Computed values

Crystal  Space group  Case  Method  Remark  Result
Cr0.5Fe1.5B  I4/mcm, tetragonal  disordered solid solution  r2SCAN  The cell didn't keep the structure that is given, since the atoms of one kind of site moved 0.09 Å together, so its values are those of a distorted form  alloy mixing energy E_mix 49.8 meV atom⁻¹; symmetric Margules parameter W 0.399 eV per shared site; net spin magnetic moment per atom 1.13 μB/atom; mass density 7.26 g cm⁻³; excess volume relative to Vegard's law 0.3 %
BaZr0.75Bi0.25O3  Pm-3m, cubic  disordered solid solution  r2SCAN  -  alloy mixing energy E_mix 14.9 meV atom⁻¹; symmetric Margules parameter W 0.398 eV per shared site; mass density 6.66 g cm⁻³; excess volume relative to Vegard's law -0.3 %
Ni0.25Mn0.75MoO4  P2/c, monoclinic  disordered solid solution  r²SCAN+U  -  alloy mixing energy E_mix 2.9 meV atom⁻¹; symmetric Margules parameter W 0.093 eV per shared site; net spin magnetic moment per atom 0.00 μB/atom; mass density 5.33 g cm⁻³; excess volume relative to Vegard's law -0.2 %
CuAl0.25Ga0.75S2  I-42d, tetragonal  disordered solid solution  r2SCAN  -  alloy mixing energy E_mix 0.5 meV atom⁻¹; symmetric Margules parameter W 0.011 eV per shared site; mass density 4.18 g cm⁻³; excess volume relative to Vegard's law 0.0 %